Computed values

- clean Si(001)-2×1, band of the symmetric Si-H stretch of SiH2 bonded to C and Ge (one mode per cell) at the reacting site after the step SiH3CH3(g) → SiH2CH3* + H* (at neighbouring atoms of two dimers in one row (bare Si and bare Ge)), 2.4 nm² cell: r2SCAN+rVV10 (remark: not checked against measurements; this method's intensities are noisy on Si and Ge, and weak ones by twofold or more; the product may have lower forms) integrated IR absorption intensity per cell, polarised along the surface normal 33 km/mol